DFT results

single Ti adatom on freestanding 1H-MoS₂ monolayer with a vertical O_S + O_S substitutional pair, transition state for permeation through the layer; r2SCAN+rVV10; r_min(Ti–S) 2.51 angstrom; ΔE_def(sheet) 7.36 eV